Relaxed structures from a DFT study of interstitial Ge at the 90° Shockley partial in Si (Fd-3m)

They can include metastable forms and reference structures, such as a clean host or a free molecule. Learned potentials proposed many of the starting structures, and made any amorphous part.

The defect in the dipole's cell (GeSi576), relaxed in r2SCAN:
577
Lattice="18.8433 -18.9121 -0.0004 21.0148 18.9121 -0.0003 0 0 15.3992" pbc="T T T"
Si 16.48 -12.98 0.035
Si 23.093 -12.993 0.044
Si 18.691 -12.197 0.033
Si 25.264 -12.157 0.04
Si 11.941 -9.841 0.024
Si 7.477 -6.657 0.046
Si 9.707 -5.787 0.043
Si 30.761 3.399 0.042
Si 30.74 5.81 0.031
Si 32.97 6.675 0.037
Si 26.27 9.035 0.004
Si 28.502 9.857 0.026
Si 15.172 12.174 0.024
Si 21.758 12.207 0.031
Si 17.351 12.995 0.026
Si 23.974 12.992 0.043
Si 21.018 -16.154 0.093
Si 16.59 -15.339 0.07
Si 9.694 -3.373 0.065
Si 31.815 -2.909 0.08
Si 5.07 -2.752 0.102
Si 38.013 -0.392 0.133
Si 35.401 2.771 0.07
Si 8.653 2.896 0.128
Si 4.35 3.566 0.098
Si 17.257 15.345 0.07
Si 23.875 15.352 0.082
Si 19.433 16.156 0.077
Si 2.487 0.399 0.178
Si 35.788 0.421 0.152
Si 4.743 -0.396 0.254
Si 31.443 -0.625 0.418
Si 9.09 0.618 0.532
Si 29.222 -0.593 1.42
Si 24.535 0.437 1.421
Si 11.356 0.628 1.428
Si 15.738 -0.396 1.694
Si 19.884 -3.558 1.837
Si 13.147 -3.471 1.824
Si 26.429 -3.525 1.829
Si 22.123 -2.783 1.839
Si 28.658 -2.849 1.804
Si 15.446 -2.741 1.822
Si 22.369 -0.444 1.806
Si 18 0.393 1.758
Si 18.29 2.742 1.818
Si 24.991 2.776 1.815
Si 11.78 2.909 1.786
Si 20.529 3.543 1.832
Si 13.993 3.599 1.804
Si 14.058 5.937 1.844
Si 15.309 -9.827 1.923
Si 21.957 -9.842 1.921
Si 28.526 -9.796 1.87
Si 17.536 -9.053 1.915
Si 24.153 -9.03 1.913
Si 30.733 -6.764 1.871
Si 17.558 -6.693 1.877
Si 24.171 -6.683 1.879
Si 13.089 -5.85 1.877
Si 19.788 -5.913 1.873
Si 26.372 -5.88 1.859
Si 27.352 3.404 1.875
Si 27.384 5.824 1.905
Si 20.641 5.902 1.867
Si 16.263 6.707 1.865
Si 22.879 6.685 1.874
Si 9.693 6.8 1.863
Si 29.623 9.042 1.95
Si 16.284 9.052 1.902
Si 22.908 9.051 1.913
Si 11.904 9.827 1.871
Si 25.14 9.834 1.927
Si 18.482 9.853 1.912
Si 17.711 -16.141 2.009
Si 19.907 -15.35 2.011
Si 13.129 -12.989 1.963
Si 19.799 -12.993 1.967
Si 15.349 -12.194 1.955
Si 21.996 -12.197 1.963
Si 10.827 -9.016 1.952
Si 10.832 -6.615 1.955
Si 32.92 -5.971 1.956
Si 6.322 -5.891 1.977
Si 32.861 -3.639 2.017
Si 6.247 -3.518 2.015
Si 35.004 -2.765 1.998
Si 8.466 -2.651 2.026
Si 32.033 2.707 1.977
Si 5.446 2.765 2.034
Si 34.239 3.556 1.984
Si 7.574 3.659 2.04
Si 7.516 5.991 1.97
Si 29.628 6.643 1.951
Si 18.445 12.207 1.951
Si 25.112 12.208 1.961
Si 20.643 13 1.961
Si 20.54 15.357 2.002
Si 22.737 16.148 2.014
Si 1.42 -0.403 2.099
Si 34.777 -0.4 2.084
Si 39.028 0.409 2.086
Si 5.809 0.418 2.204
Si 32.575 0.384 2.173
Si 8.088 -0.314 2.39
Ge 26.636 0.567 2.439
Si 12.372 -0.305 3.42
Si 29.304 0.346 3.617
Si 14.664 0.406 3.594
Si 12.023 -2.647 3.741
Si 19.064 -0.403 3.693
Si 21.313 0.402 3.719
Si 15.001 2.749 3.72
Si 17.224 3.539 3.745
Si 10.778 3.758 3.736
Si 18.639 -9.849 3.847
Si 25.232 -9.823 3.842
Si 20.852 -9.064 3.842
Si 14.193 -9.027 3.846
Si 27.428 -9.039 3.792
Si 14.207 -6.653 3.808
Si 20.87 -6.71 3.806
Si 27.423 -6.715 3.784
Si 29.638 -6.007 3.785
Si 16.458 -5.896 3.798
Si 23.081 -5.921 3.806
Si 29.63 -3.69 3.766
Si 23.16 -3.573 3.783
Si 16.548 -3.536 3.755
Si 25.384 -2.854 3.808
Si 18.807 -2.755 3.758
Si 21.608 2.748 3.757
Si 28.655 2.663 3.762
Si 23.875 3.516 3.759
Si 17.33 5.896 3.784
Si 23.99 5.886 3.791
Si 10.786 6.063 3.775
Si 13.003 6.745 3.772
Si 19.547 6.695 3.795
Si 26.247 6.656 3.807
Si 26.266 9.041 3.847
Si 13.004 9.066 3.791
Si 19.577 9.054 3.831
Si 15.2 9.841 3.831
Si 21.793 9.843 3.84
Si 21.018 -16.155 3.944
Si 16.572 -15.349 3.928
Si 16.468 -12.989 3.89
Si 23.092 -12.994 3.894
Si 18.681 -12.207 3.887
Si 25.265 -12.158 3.888
Si 11.96 -9.813 3.876
Si 7.479 -6.66 3.896
Si 9.708 -5.789 3.893
Si 9.696 -3.373 3.915
Si 31.749 -2.797 3.91
Si 35.377 2.765 3.935
Si 30.879 3.505 3.901
Si 4.35 3.565 3.948
Si 30.797 5.879 3.88
Si 33.01 6.717 3.888
Si 28.502 9.853 3.876
Si 15.167 12.177 3.875
Si 21.759 12.205 3.879
Si 17.343 13.004 3.879
Si 23.975 12.991 3.89
Si 17.246 15.358 3.925
Si 23.875 15.351 3.932
Si 19.425 16.161 3.934
Si 5.07 -2.753 3.952
Si 37.957 -0.392 4.021
Si 2.49 0.4 4.032
Si 8.653 2.896 3.977
Si 4.745 -0.397 4.104
Si 31.488 -0.439 4.059
Si 35.7 0.407 4.064
Si 25.987 -0.672 4.341
Si 9.093 0.617 4.38
Si 28.106 -0.712 5.345
Si 11.36 0.628 5.275
Si 15.734 -0.396 5.545
Si 17.992 0.393 5.613
Si 11.781 2.91 5.634
Si 27.339 3.42 5.647
Si 28.524 -9.795 5.716
Si 30.732 -6.777 5.707
Si 17.554 -6.696 5.73
Si 24.129 -6.744 5.737
Si 26.339 -6.032 5.74
Si 13.086 -5.853 5.729
Si 19.784 -5.912 5.728
Si 26.387 -3.729 5.723
Si 19.876 -3.553 5.694
Si 13.145 -3.473 5.675
Si 28.568 -2.965 5.693
Si 22.107 -2.76 5.701
Si 15.444 -2.742 5.673
Si 22.323 -0.409 5.659
Si 24.527 0.416 5.736
Si 18.286 2.741 5.668
Si 24.996 2.729 5.674
Si 20.524 3.543 5.684
Si 13.995 3.598 5.652
Si 27.368 5.821 5.711
Si 14.058 5.937 5.691
Si 20.64 5.903 5.715
Si 16.264 6.705 5.712
Si 22.878 6.686 5.719
Si 9.692 6.8 5.71
Si 16.284 9.05 5.749
Si 11.905 9.817 5.712
Si 13.113 -13.003 5.824
Si 19.79 -13.005 5.818
Si 15.337 -12.204 5.813
Si 21.985 -12.217 5.814
Si 21.937 -9.869 5.773
Si 15.303 -9.835 5.777
Si 17.532 -9.057 5.769
Si 24.129 -9.075 5.767
Si 10.823 -9.022 5.803
Si 10.829 -6.62 5.807
Si 6.322 -5.891 5.826
Si 32.9 -5.943 5.786
Si 32.831 -3.599 5.829
Si 7.515 5.991 5.819
Si 29.618 6.629 5.795
Si 29.618 9.033 5.803
Si 22.907 9.052 5.758
Si 25.139 9.837 5.773
Si 18.482 9.853 5.759
Si 18.443 12.208 5.797
Si 25.112 12.209 5.81
Si 20.643 12.999 5.807
Si 17.705 -16.147 5.861
Si 19.901 -15.358 5.862
Si 6.248 -3.518 5.864
Si 34.978 -2.752 5.852
Si 8.467 -2.651 5.876
Si 1.42 -0.405 5.948
Si 39.028 0.406 5.938
Si 31.998 2.699 5.869
Si 5.447 2.765 5.883
Si 34.218 3.538 5.86
Si 7.574 3.659 5.889
Si 20.538 15.355 5.851
Si 22.736 16.146 5.863
Si 34.566 -0.41 5.984
Si 32.255 0.339 6.117
Si 5.812 0.418 6.053
Si 8.091 -0.314 6.239
Si 12.371 -0.304 7.271
Si 27.813 0.337 7.421
Si 14.661 0.407 7.445
Si 29.638 -6.063 7.629
Si 29.642 -3.759 7.61
Si 23.174 -3.555 7.628
Si 16.538 -3.543 7.608
Si 18.795 -2.757 7.615
Si 25.387 -2.766 7.606
Si 12.023 -2.646 7.591
Si 19.042 -0.403 7.559
Si 25.575 -0.397 7.619
Si 21.282 0.407 7.584
Si 28.379 2.649 7.619
Si 14.999 2.75 7.57
Si 21.615 2.754 7.604
Si 17.222 3.539 7.595
Si 23.886 3.545 7.6
Si 10.78 3.759 7.584
Si 17.33 5.896 7.632
Si 23.983 5.906 7.644
Si 10.787 6.065 7.624
Si 13.005 6.745 7.621
Si 19.546 6.696 7.643
Si 26.246 6.652 7.644
Si 13.004 9.066 7.639
Si 16.467 -12.992 7.743
Si 23.089 -13.002 7.746
Si 18.68 -12.208 7.738
Si 25.261 -12.171 7.741
Si 11.933 -9.851 7.727
Si 18.64 -9.849 7.7
Si 25.228 -9.84 7.697
Si 14.172 -9.051 7.697
Si 20.852 -9.061 7.694
Si 27.431 -9.084 7.661
Si 27.429 -6.774 7.658
Si 7.478 -6.659 7.745
Si 14.195 -6.67 7.659
Si 20.871 -6.704 7.659
Si 16.447 -5.906 7.65
Si 23.083 -5.909 7.656
Si 9.707 -5.788 7.743
Si 30.722 5.792 7.738
Si 32.956 6.661 7.741
Si 26.267 9.039 7.688
Si 19.576 9.055 7.678
Si 21.793 9.845 7.687
Si 15.197 9.851 7.671
Si 28.501 9.855 7.726
Si 15.159 12.19 7.705
Si 21.758 12.205 7.726
Si 17.34 13.005 7.724
Si 23.974 12.991 7.739
Si 21.016 -16.159 7.794
Si 16.573 -15.351 7.781
Si 9.696 -3.373 7.765
Si 31.764 -2.872 7.788
Si 5.071 -2.753 7.801
Si 35.378 2.76 7.791
Si 8.655 2.897 7.826
Si 30.729 3.374 7.754
Si 4.348 3.559 7.798
Si 17.238 15.358 7.77
Si 23.876 15.351 7.78
Si 19.417 16.159 7.778
Si 37.93 -0.398 7.851
Si 2.49 0.396 7.879
Si 35.66 0.397 7.889
Si 4.747 -0.397 7.953
Si 31.268 -0.597 8.133
Si 9.095 0.619 8.229
Si 29.026 -0.632 9.119
Si 11.361 0.631 9.126
Si 15.725 -0.395 9.401
Si 19.88 -3.552 9.544
Si 26.418 -3.609 9.525
Si 13.142 -3.475 9.526
Si 28.631 -2.912 9.504
Si 15.439 -2.742 9.526
Si 22.11 -2.749 9.545
Si 22.334 -0.395 9.515
Si 17.979 0.397 9.474
Si 24.561 0.416 9.508
Si 18.286 2.745 9.518
Si 24.959 2.752 9.538
Si 11.781 2.912 9.485
Si 20.526 3.548 9.532
Si 27.265 3.489 9.542
Si 13.995 3.6 9.504
Si 14.058 5.939 9.542
Si 21.95 -9.853 9.622
Si 15.297 -9.842 9.626
Si 28.53 -9.815 9.581
Si 17.527 -9.06 9.618
Si 24.145 -9.05 9.616
Si 30.738 -6.791 9.562
Si 17.552 -6.698 9.581
Si 24.16 -6.709 9.58
Si 32.914 -5.976 9.645
Si 13.083 -5.856 9.579
Si 19.782 -5.91 9.578
Si 26.366 -5.944 9.561
Si 20.638 5.907 9.565
Si 27.34 5.865 9.585
Si 16.264 6.708 9.559
Si 22.872 6.7 9.57
Si 9.697 6.785 9.569
Si 16.283 9.054 9.591
Si 22.904 9.061 9.609
Si 11.909 9.806 9.567
Si 25.14 9.834 9.619
Si 18.482 9.852 9.607
Si 18.442 12.207 9.643
Si 17.709 -16.147 9.71
Si 19.905 -15.355 9.711
Si 13.1 -13.018 9.67
Si 19.796 -13 9.668
Si 15.326 -12.212 9.659
Si 21.992 -12.206 9.664
Si 10.818 -9.027 9.653
Si 10.827 -6.622 9.657
Si 6.322 -5.89 9.675
Si 32.853 -3.643 9.699
Si 6.248 -3.518 9.713
Si 34.986 -2.76 9.706
Si 8.468 -2.651 9.725
Si 31.967 2.659 9.703
Si 5.448 2.762 9.733
Si 34.19 3.523 9.698
Si 7.575 3.655 9.74
Si 7.516 5.985 9.672
Si 29.601 6.627 9.652
Si 29.614 9.032 9.652
Si 25.113 12.207 9.656
Si 20.642 12.998 9.654
Si 20.537 15.355 9.695
Si 22.736 16.144 9.71
Si 1.412 -0.408 9.789
Si 34.608 -0.414 9.846
Si 39.014 0.403 9.77
Si 5.817 0.417 9.9
Si 32.319 0.312 9.994
Si 8.094 -0.314 10.087
Si 12.366 -0.304 11.123
Si 28.055 0.308 11.127
Si 25.762 -0.411 11.279
Si 14.655 0.409 11.299
Si 29.649 -3.748 11.447
Si 25.42 -2.748 11.438
Si 12.021 -2.647 11.441
Si 19.045 -0.402 11.41
Si 21.287 0.409 11.436
Si 28.409 2.65 11.441
Si 15 2.752 11.422
Si 17.224 3.543 11.447
Si 10.78 3.754 11.439
Si 18.644 -9.845 11.547
Si 25.232 -9.83 11.544
Si 20.858 -9.053 11.541
Si 27.427 -9.053 11.502
Si 14.173 -9.049 11.546
Si 14.195 -6.669 11.508
Si 20.884 -6.695 11.504
Si 27.426 -6.733 11.49
Si 29.644 -6.053 11.477
Si 16.448 -5.905 11.5
Si 23.098 -5.894 11.499
Si 16.54 -3.542 11.457
Si 23.197 -3.538 11.463
Si 18.797 -2.755 11.463
Si 21.604 2.759 11.46
Si 23.864 3.564 11.46
Si 17.328 5.901 11.483
Si 23.973 5.922 11.497
Si 10.788 6.058 11.482
Si 13.005 6.742 11.474
Si 19.547 6.695 11.496
Si 26.231 6.678 11.514
Si 13.006 9.062 11.495
Si 19.577 9.054 11.529
Si 26.26 9.056 11.548
Si 15.204 9.834 11.524
Si 21.792 9.847 11.539
Si 21.023 -16.156 11.641
Si 16.569 -15.35 11.624
Si 16.467 -12.99 11.588
Si 23.094 -12.996 11.594
Si 18.682 -12.204 11.585
Si 25.265 -12.163 11.589
Si 11.935 -9.849 11.576
Si 7.477 -6.657 11.596
Si 9.706 -5.789 11.593
Si 9.694 -3.373 11.615
Si 31.781 -2.891 11.643
Si 5.071 -2.754 11.649
Si 35.373 2.758 11.631
Si 30.741 3.38 11.596
Si 4.353 3.564 11.647
Si 30.728 5.796 11.584
Si 32.959 6.665 11.589
Si 28.499 9.857 11.576
Si 15.173 12.166 11.561
Si 21.758 12.206 11.575
Si 17.346 12.999 11.575
Si 23.976 12.986 11.588
Si 23.877 15.347 11.628
Si 17.25 15.351 11.62
Si 19.427 16.157 11.628
Si 37.956 -0.397 11.703
Si 2.497 0.399 11.715
Si 35.697 0.399 11.742
Si 8.653 2.895 11.678
Si 4.749 -0.398 11.796
Si 31.339 -0.609 12.005
Si 9.091 0.617 12.082
Si 29.094 -0.604 12.984
Si 11.356 0.627 12.979
Si 24.679 0.404 13.165
Si 28.656 -2.884 13.346
Si 15.726 -0.395 13.25
Si 22.415 -0.392 13.324
Si 17.981 0.397 13.323
Si 11.782 2.907 13.337
Si 28.524 -9.794 13.425
Si 30.738 -6.78 13.415
Si 17.56 -6.692 13.428
Si 24.17 -6.694 13.427
Si 13.084 -5.854 13.428
Si 19.792 -5.903 13.423
Si 26.374 -5.916 13.409
Si 26.438 -3.575 13.374
Si 13.143 -3.474 13.375
Si 19.894 -3.545 13.386
Si 15.44 -2.742 13.375
Si 22.129 -2.74 13.379
Si 18.285 2.745 13.372
Si 24.988 2.744 13.355
Si 20.527 3.544 13.393
Si 27.291 3.479 13.375
Si 13.994 3.6 13.355
Si 14.058 5.939 13.396
Si 20.638 5.906 13.422
Si 27.352 5.858 13.429
Si 16.265 6.707 13.414
Si 22.87 6.704 13.428
Si 9.692 6.8 13.416
Si 16.285 9.051 13.45
Si 11.907 9.815 13.419
Si 13.108 -13.011 13.516
Si 19.802 -12.993 13.514
Si 15.334 -12.206 13.507
Si 21.997 -12.199 13.511
Si 15.303 -9.836 13.474
Si 21.956 -9.845 13.47
Si 17.533 -9.055 13.466
Si 10.82 -9.024 13.501
Si 24.151 -9.038 13.463
Si 10.828 -6.62 13.506
Si 32.925 -5.992 13.493
Si 6.321 -5.889 13.526
Si 32.877 -3.666 13.542
Si 31.981 2.664 13.549
Si 34.202 3.53 13.544
Si 7.516 5.99 13.521
Si 29.609 6.631 13.498
Si 29.616 9.035 13.5
Si 22.902 9.065 13.464
Si 18.484 9.85 13.459
Si 25.139 9.836 13.483
Si 18.447 12.203 13.495
Si 25.111 12.208 13.514
Si 20.646 12.996 13.507
Si 20.544 15.351 13.546
Si 17.718 -16.141 13.551
Si 19.912 -15.348 13.556
Si 6.246 -3.517 13.563
Si 35.003 -2.763 13.554
Si 8.466 -2.651 13.575
Si 1.439 -0.405 13.631
Si 39.058 0.412 13.606
Si 5.447 2.765 13.583
Si 7.574 3.659 13.59
Si 22.741 16.144 13.559
Si 34.658 -0.412 13.694
Si 32.382 0.322 13.841
Si 5.807 0.417 13.751
Si 8.086 -0.314 13.939
Si 25.755 -0.377 15.023
Si 12.367 -0.306 14.973
Si 28.084 0.326 15.008
Si 14.656 0.407 15.149
Si 19.076 -0.404 15.241
Si 27.425 -6.714 15.342
Si 29.644 -6.033 15.33
Si 16.452 -5.902 15.346
Si 23.103 -5.888 15.346
Si 29.658 -3.724 15.3
Si 16.547 -3.54 15.304
Si 23.199 -3.532 15.305
Si 18.806 -2.755 15.306
Si 25.412 -2.713 15.281
Si 12.021 -2.647 15.291
Si 21.34 0.388 15.265
Si 21.623 2.741 15.312
Si 28.431 2.66 15.29
Si 14.999 2.75 15.272
Si 17.221 3.542 15.298
Si 23.884 3.544 15.285
Si 10.779 3.758 15.286
Si 17.328 5.898 15.336
Si 23.99 5.908 15.34
Si 10.787 6.063 15.326
Si 13.003 6.748 15.325
Si 19.545 6.697 15.348
Si 13.004 9.07 15.347
Si 18.65 -9.839 15.395
Si 25.233 -9.823 15.393
Si 14.178 -9.044 15.394
Si 20.864 -9.048 15.389
Si 27.426 -9.038 15.352
Si 14.2 -6.664 15.356
Si 20.888 -6.69 15.352
Si 26.255 6.647 15.377
Si 19.576 9.056 15.383
Si 15.203 9.84 15.381
Si 21.792 9.846 15.395
